formula & space group & case & theory & remark & result \\
\hline
CoBr⁺ + O + 2e⁻ channel in electron ionization of gaseous CoOBr & - & - & PBE0-D3(BJ)//ωB97X-D3(BJ) & not checked against measurements & thermodynamic threshold (T = 0 K) 12.54 eV \\
the product complex of the gas-phase ligand exchange TiCpCl3 + BH3 → TiHCpCl2 + BH2Cl & - & singlet & ωB97X-D3(BJ) & - & Ti-Cl internuclear distance for the bond broken in going from reactants to products 3.76 Å; MBO(Ti–Cl) for the bond broken during the reaction 0.04; B-H internuclear distance for the bond broken in going from reactants to products 1.27 Å; MBO(B–H) for the bond broken during the reaction 0.58; Ti-H bond distance (bond that forms during the reaction) 1.85 Å; Ti-H Mayer bond order (bond formed by the reaction) 0.36 \\
Te solute at the Σ5(310)[001] STGB in fcc Cu & - & solute concentration at the boundary of 1 atom/0.81 nm² & RPBE & the same calculation in r2SCAN missed its lab check & E$_{seg}$,min (from a bulk Cu substitutional site, negative if bound) -0.98 eV \\
polar orthorhombic Hf$_{0.5}$Zr$_{0.5}$O$_2$ whose cation sites are 6.25% Y and 3.12% Ce, with 1.56% of the O sites vacant to compensate & - & σ = 0, Zr$_{15}$Hf$_{14}$Y$_2$CeO$_{63}$ SQS (one configuration), homogeneous P reversal through Pbcm, O anions traversing the metal planes & r2SCAN+rVV10 & not checked against measurements & energy barrier for polarization reversal 144.1 meV per formula unit; energy difference between the reversed and initial states at fixed dopant positions 16.0 meV per formula unit; P$_{sp}$ (half the switching charge along c) 67.8 μC/cm2 \\
amorphous In-Ga-Zn-O (In:Ga:Zn = 1:1:4) & - & O vacancy (charge +1; the missing O was bonded to 4 Zn; nearest metals Zn at 2.0 Å, Zn at 2.1 Å, Zn at 2.2 Å, Zn at 3.2 Å and Zn at 3.3 Å) & HSE06 on r2SCAN geometries & not checked against measurements; a learned potential made the glass; this form is never the stable one in HSE06 & rms width of the whole ESR spectrum from In, Ga and H hyperfine coupling 11.2 mT; standard deviation of the complete electron paramagnetic resonance line shape from hyperfine coupling to all indium, gallium and hydrogen nuclei but the single largest contributor 8.1 mT; spin delocalization (participation ratio, fraction of the ~160-atom cell) 0.059 \\
amorphous In-Ga-Zn-O (In:Ga:Zn = 10:1:1) & - & O atom (bonded to 2 In, 1 Ga and 1 Zn at 1.83 to 2.22 Å), defect-free quenched configuration #2 & r2SCAN meta-GGA & such values missed their lab check; a learned potential made the glass; the sign means little, as η is near 1 & C_Q(¹⁷O) 2.05 MHz; asymmetry parameter η of the electric field gradient tensor 0.99 \\
isolated slab with 2 metal-atom layers built from bulk ferroelectric Pca21 ZrO$_2$ in the (111) orientation & - & polar along c, each face carrying 4 H$_2$O per 46 Å² cell, with 1 H⁺ fewer on the positive face and 1 more on the negative face & r2SCAN+rVV10 & not checked against measurements & mean cation q$_{Bader}$ (cation layer 1 from the +P face) 2.68 e; mean cation q$_{Bader}$ (cation layer 2 from the +P face) 2.68 e \\
amorphous HfO$_2$ surface bearing 6.7 OH groups per nm² & - & reaction Hf(NEtMe)4 → HfC12H32N4(H)* (in which the surface's O-H bond parts, with what it took from the surface in brackets; Hf(NEtMe)4 = tetrakis(ethylmethylamido)hafnium) at a full inhibitor layer of aniline (bound by aniline + OH* → C6H6N* + H2O; 4.2 per nm²), 1.19 nm² supercell & r2SCAN+rVV10 & a surface atom is drawn up, over an unknown barrier; an unconfirmed saddle; one patch of a glass that a learned potential made & Bader atomic charge of the O atom taking part in the reaction, at the transition state -1.25 e; Bader atomic charge of the H atom taking part in the reaction, at the transition state 0.54 e; Bader atomic charge of the Hf atom taking part in the reaction, at the transition state 2.39 e; Bader atomic charge of the N atom taking part in the reaction, at the transition state -1.20 e \\
the gas-phase dissociative electron attachment e⁻ + MoCl3(OiPr) → MoCl3⁻ + OiPr & - & - & r2SCAN-D4//ωB97X-D3(BJ) & not checked against measurements & thermodynamic threshold (T = 0 K) 1.18 eV \\
zinc-blende InP & - & Al interstitial & HSE06 hybrid DFT & - & d$_{NN}$(Al–P) at q = +3 2.43 Å; d$_{NN}$(Al–P) at q = +2 2.44 Å; d$_{NN}$(Al–P) at q = +1 2.44 Å \\
amorphous In-Ga-Zn-O (In:Ga:Zn = 5:1:3) & - & Ga atom (bonded to 4 O; 3.47 Å from the defect) at interstitial H (charge +1; as a hydroxyl; nearest metals Ga at 2.4 Å, Zn at 2.5 Å, Zn at 2.6 Å, Zn at 3.1 Å and Ga at 3.2 Å) & r2SCAN meta-GGA & not checked against measurements; a learned potential made the glass; includes a lasting rearrangement of the glass; without the cell's charged background, about 0.2 eV higher per unit of positive charge; with the core hole its sign may differ & initial-state Ga 1s binding energy relative to the average for gallium in the defect-free film -0.22 eV; initial-state Ga 1s core-level binding energy shift relative to the same atom in the defect-free structure -0.10 eV \\
a-Ga$_2$O$_3$ & - & O atom (bonded to 4 Ga; 2.39 Å from the defect) at an O vacancy holding one H (charge +1; as H on metal; the missing O was bonded to 3 Ga; nearest metals Ga at 1.7 Å, Ga at 2.0 Å, Ga at 2.0 Å, Ga at 2.9 Å and Ga at 3.1 Å) & r2SCAN meta-GGA & such values missed their lab check; a learned potential made the glass & C_Q(¹⁷O) 3.96 MHz; asymmetry parameter η of the electric field gradient tensor 0.41 \\
isolated slab with 5 metal-atom layers built from bulk ferroelectric Pca21 Hf$_{0.5}$Zr$_{0.5}$O$_2$ in the (111) orientation & - & polar axis [001], Hf planes alternating with Zr planes, 1×2 cell, 1 × (O²⁻ adsorbed on the + face, O²⁻ removed from the − face) per 91 Å² cell & r2SCAN+rVV10 & not checked against measurements & average bond length d$_{avg}$ in cation layer 1 counted from the face on the positive side of the polarization 2.104 Å; average bond length d$_{avg}$ in cation layer 2 counted from the face on the positive side of the polarization 2.137 Å; average bond length d$_{avg}$ in cation layer 3 counted from the face on the positive side of the polarization 2.138 Å; average bond length d$_{avg}$ in cation layer 4 counted from the face on the positive side of the polarization 2.138 Å; average bond length d$_{avg}$ in cation layer 5 counted from the face on the positive side of the polarization 2.112 Å \\
gaseous ZnMeF⁻ & - & doublet, anion of: fluoro(methyl)zinc & ωB97X-D3(BJ) & the ion is at best metastable & ZPE 0.960 eV; lowest harmonic vibrational wavenumber 39 cm-1; highest harmonic vibrational frequency 3114 cm-1 \\
amorphous In-Ga-Zn oxide (In:Ga:Zn = 1:3:2) & - & O atom (bonded to 2 Ga and 1 Zn; 2.70 Å from the defect) at an O vacancy holding two H (charge +2; as one H on metal and a hydroxyl; the missing O was bonded to 1 In, 1 Ga and 2 Zn; nearest metals Ga at 1.7 Å, Zn at 2.1 Å, Zn at 2.3 Å, In at 2.8 Å and Ga at 3.5 Å) & r2SCAN meta-GGA & such values missed their lab check; a learned potential made the glass & C_Q(¹⁷O) 4.97 MHz; asymmetry parameter η of the electric field gradient tensor 0.49 \\
cubic diamond (C) & - & substitutional F dopant, charge +2, spin 1/2, about C3v symmetry, nucleus: F with 1 C at 1.46 Å, part of the defect, 1.95 Å from the atom with the most spin & r2SCAN on HSE06 geometries & - & atomic spin population (Voronoi partitioning) 0.071 electrons \\
aqueous [Pb(NH3)5]²⁺ & - & roughly square pyramidal, singlet & ωB97M-V/SMD//B3LYP-D4 with no outer waters & - & Pb IAO atomic charge 1.15 e; mean IAO partial charge per coordinated ammonia molecule 0.17 e; most positive H atomic charge (IAO) 0.333 e \\
AlRu & Pm$\bar{3}$m, #221 & (110)[001] shear at a constant hydrostatic pressure of 8 GPa, other stress components relaxed, stress and strain relative to the hydrostatic state & r2SCAN meta-GGA & run without spin, though a magnetic state lies lower at the highest stress; past the first instability in r2SCAN & minimum Ru–Al distance at maximum stress among atoms that are neighbors in the unstrained crystal 2.41 Å; maximum Ru–Al bond length at peak stress (bonds as defined in the unstrained crystal) 2.96 Å; minimum Ru–Ru distance at maximum stress among atoms that are neighbors in the unstrained crystal 2.92 Å; d$_{max}$(Ru–Ru) at peak stress over the neighbour pairs of the undeformed lattice 3.06 Å; minimum Al–Al distance at maximum stress among atoms that are neighbors in the unstrained crystal 2.92 Å; d$_{max}$(Al–Al) at peak stress over the neighbour pairs of the undeformed lattice 3.06 Å \\
otherwise clean Ge(001)-2×1 & - & reaction PH2* → PH* + H* (decomposition of an adsorbed fragment; the group's H moves to a surface Ge atom that is three or more bonds from its site, and its P atom bonds to a surface Sn atom that is bonded to its site) at the two atoms of one dimer (Ge-PH2 and Sn-H), 2.56 nm² cell & HSE06-D3(BJ)//r2SCAN+rVV10 & r2SCAN+rVV10 missed its lab check on barriers & activation barrier 2.60 eV; E$_a$,rev 2.51 eV \\
amorphous In-Ga-Zn-O (In:Ga:Zn = 3:1:2) & - & In atom (neighbours O at 2.09, 2.10, 2.13, 2.14 and 2.16 Å; nearest metal Zn at 3.28 Å; 5.2 Å from the defect) at an O vacancy (charge +1; the missing O was bonded to 1 In, 1 Ga and 2 Zn; nearest metals Ga at 2.0 Å, Zn at 2.1 Å, Zn at 2.3 Å, In at 2.6 Å and Ga at 3.3 Å) & LAK on r2SCAN geometries & a learned potential made the glass; this form is never the stable one in HSE06 & local s spin magnetization inside the PAW sphere 0.002 electrons; atomic p spin population (PAW sphere) 0.001 electrons; on-site d spin population (PAW sphere) 0.001 electrons \\
one Cl atom adsorbed on bare β-Mo$_2$N-type tetragonal W$_2$N(001) & - & - & r2SCAN+rVV10 & not checked against measurements; the slab's magnetism may be an artefact; the surface is metastable, as it has a lower form & adsorption energy relative to the free atom (negative = bound) -4.463 eV \\
dissociative attachment of an electron to an isolated CF$_3$CHFCF$_3$ molecule to give atomic fluorine and the rearranged anion CF$_3$CHFCF$_2$⁻ & - & parent molecule: 1,1,1,2,3,3,3-heptafluoropropane & PBE0-D3(BJ)//ωB97X-D3(BJ) & not checked against measurements & thermodynamic threshold (T = 0 K) 2.38 eV \\
gaseous disilane (Si2H6) & - & Si atom (bonded to 3 H and Si; one of 2 alike), isolated, in vacuum & r2SCAN+rVV10 & - & interatomic distance between bonded Si and H atoms 1.48 Å; interatomic distance between bonded Si atoms 2.34 Å \\
MoH(CO)2 adsorbed on Mo(110) & - & - & rev-vdW-DF2 & - & d$_{max}$(C-O) within the adsorbate 1.32 Å; d_Mo–H of the adsorbed species 1.96 Å \\
ferroelectric o-phase (Pca21) Hf$_{0.5}$Zr$_{0.5}$O$_2$ (001) layer between two grounded W (110) contacts & - & 8 cation planes thick, ordered alloy, bcc W strained to fit the film, abrupt single-domain model, polarization counted from cubic fluorite, with 1/6 O removed for each outermost cation at its top interface, at the bottom electrode & RPBE on r2SCAN+rVV10 geometries & the same calculation in r2SCAN+rVV10 missed its lab check; includes any change in the interface's bonding & ferroelectric modulation of the electron barrier height (polarisation away from minus towards the electrode) -0.27 eV \\
rocksalt-structured GaN with 4.17% of its cation sites taken by Zn and 2.08% by Nb & - & relaxed lattice parameters and positions (zero stress), one Ga$_{45}$Zn$_2$NbN$_{48}$ SQS, no configurational averaging & r2SCAN+rVV10 & - & N effective coordination number 5.9; average bond length of N 2.109 Å \\
interstitial O in amorphous In-Ga oxide (In:Ga = 1:1) & - & at a site where it rests at charge 0 as a peroxide ion, with O bonded to In at 2.19 Å, In at 2.24 Å, Ga at 2.33 Å, and O bonded to Ga at 1.87 Å, In at 2.36 Å & HSE06 (relaxed in HSE06) & a learned potential made the glass; not checked against measurements, and a related check on crystals missed; one site in one model & (-/0) acceptor level below the conduction band 0.70 eV; (2-/-) double acceptor level below the conduction band 0.96 eV; (2-/0) transition level above the valence band 1.71 eV; (-/0) acceptor level above the valence band 1.84 eV; (2-/-) double acceptor level above the valence band 1.59 eV \\
Sb_5 cluster on α-cristobalite SiO$_2$(101) functionalized with F at 4.9 per nm² & - & minimum-energy configuration found, non-reacted with the surface & rev-vdW-DF2 & the same calculation in r2SCAN+rVV10 missed its lab check & E$_b$ = [n E$_{adatom}$/slab − E$_{cluster}$/slab − (n − 1) E$_{slab}$]/n 2.20 eV; adatom detachment energy (one atom, final state an isolated adatom) 1.62 eV; mean adsorption energy per atom relative to free atoms (positive = exothermic) 2.36 eV; energy cost of dividing into two surface-bound clusters with 3 and 2 atoms 2.23 eV \\
layer of NO adsorbed on the silicon-terminated (021) face of C49-TiSi$_2$ (indexed with a < c < b) & - & surface cell area 1.36 nm² & optB88-vdW//rev-vdW-DF2 & not checked against measurements; at best metastable in rev-vdW-DF2 & E$_{ads}$ per adsorbate at 3.7 nm⁻² (average, negative = bound) -2.73 eV \\
MoSi2 & I4/mmm & Pd on Mo's site at the stacking fault on (110), with a shift of 1/4[1-11] & PBEsol on r2SCAN geometries & not checked against measurements & segregation energy at the site closest to the fault plane (negative = bound) 0.549 eV; E$_{seg}$ at the most stable site near the fault, negative for binding -0.049 eV \\
amorphous Ga-Zn-O with Ga:Zn = 1:2 & - & Zn atom (bonded to 4 O; 3.17 Å from the defect) at interstitial H (charge -1; as a hydroxyl; nearest metals Ga at 2.3 Å, Zn at 2.3 Å, Zn at 2.4 Å, Zn at 2.6 Å and Zn at 2.7 Å) & LAK on r2SCAN geometries & such values missed their lab check; a learned potential made the glass; metals trap two of the electrons, and in HSE06 such forms are almost never as stable as charge +1; includes a lasting rearrangement of the glass; the sign means little, as η is near 1 & zinc-67 quadrupolar coupling C_Q 17.7 MHz \\
CH$_3$* on N/Ti-terminated TiN(100) & - & - & RPBE//rev-vdW-DF2 & the same calculation in rev-vdW-DF2 missed its lab check on binding energies & harmonic free energy of adsorption at 10 Pa and 200 °C -0.32 eV; harmonic free energy of adsorption at 10 Pa and 300 °C -0.10 eV; harmonic free energy of adsorption at 10 Pa and 400 °C 0.12 eV \\